Simulation summary

With DFT-r2SCAN, we obtain for Y2WCrSi2C (Cm) an Y 4d PDOS at E_F (states/eV/Y atom) of 0.29, a W 5d PDOS at E_F (states/eV/W atom) of 0.32, a Cr 3d PDOS at E_F (states/eV/Cr atom) of 0.69, a Si 3p PDOS at E_F (states/eV/Si atom) of 0.068 and a C 2p PDOS at E_F (states/eV/C atom) of 0.053. With DFT-r2SCAN, we obtain for orthorhombic Cu8Zn2Al (Immm) a Cu 3d PDOS at E_F (states/eV/Cu atom) of 0.10, a Zn 3d PDOS at E_F (states/eV/Zn atom) of 0.008 and an Al 3p PDOS at E_F (states/eV/Al atom) of 0.53. Calculations on FeB4 (Pnnm) with DFT-r2SCAN yield a Fe 3d PDOS at E_F (states/eV/Fe atom) of 0.77 and a B 2p PDOS at E_F (states/eV/B atom) of 0.15. With DFT-r2SCAN, we obtain for monoclinic Ca2MgPtO6 (C2/m) a Ca 3d PDOS at E_F (states/eV/Ca atom) of 0.050, a Pt 5d PDOS at E_F (states/eV/Pt atom) of 1.08 and an O 2p PDOS at E_F (states/eV/O atom) of 0.34. Calculations on cubic ScCoNiGa (F-43m) with DFT-r2SCAN yield a Sc 3d PDOS at E_F (states/eV/Sc atom) of 0.39, a Co 3d PDOS at E_F (states/eV/Co atom) of 0.27, a Ni 3d PDOS at E_F (states/eV/Ni atom) of 0.32, a Ga 4s PDOS at E_F (states/eV/Ga atom) of 0.021 and a Ga 4p PDOS at E_F (states/eV/Ga atom) of 0.24. Calculations on tetragonal Sr5In4Ga (P4/mmm) with DFT-r2SCAN yield a Sr 4d PDOS at E_F (states/eV/Sr atom) of 0.36, an In 5s PDOS at E_F (states/eV/In atom) of 0.043, an In 5p PDOS at E_F (states/eV/In atom) of 0.56, a Ga 4s PDOS at E_F (states/eV/Ga atom) of 0.039 and a Ga 4p PDOS at E_F (states/eV/Ga atom) of 0.62. Calculations on tetragonal CaAu5In (I-4m2) with DFT-r2SCAN yield a Ca 3d PDOS at E_F (states/eV/Ca atom) of 0.39, an Au 5d PDOS at E_F (states/eV/Au atom) of 0.067, an In 5s PDOS at E_F (states/eV/In atom) of 0.080 and an In 5p PDOS at E_F (states/eV/In atom) of 0.39. With DFT-r2SCAN, we obtain for tetragonal Sc3AgN (I4/mcm) a Sc 3d PDOS at E_F (states/eV/Sc atom) of 1.07, an Ag 4d PDOS at E_F (states/eV/Ag atom) of 0.062 and a N 2p PDOS at E_F (states/eV/N atom) of 0.046. Calculations on orthorhombic Sc2Co3Ga4 (Fmmm) with DFT-r2SCAN yield a Sc 3d PDOS at E_F (states/eV/Sc atom) of 0.49, a Co 3d PDOS at E_F (states/eV/Co atom) of 0.46, a Ga 4s PDOS at E_F (states/eV/Ga atom) of 0.032 and a Ga 4p PDOS at E_F (states/eV/Ga atom) of 0.22. With DFT-r2SCAN, we obtain for tetragonal V4Ru5Cu (P4/mmm) a V 3d PDOS at E_F (states/eV/V atom) of 0.95, a Ru 4d PDOS at E_F (states/eV/Ru atom) of 0.40 and a Cu 3d PDOS at E_F (states/eV/Cu atom) of 0.14. With DFT-r2SCAN, we obtain for tetragonal Ti5Ni4Zn (P4/mmm) a Ti 3d PDOS at E_F (states/eV/Ti atom) of 0.95, a Ni 3d PDOS at E_F (states/eV/Ni atom) of 0.53 and a Zn 3d PDOS at E_F (states/eV/Zn atom) of 0.014. Calculations on Y2AgAu3Zn4 (P-4m2) with DFT-r2SCAN yield an Y 4d PDOS at E_F (states/eV/Y atom) of 1.03, an Ag 4d PDOS at E_F (states/eV/Ag atom) of 0.057, an Au 5d PDOS at E_F (states/eV/Au atom) of 0.077 and a Zn 3d PDOS at E_F (states/eV/Zn atom) of 0.008.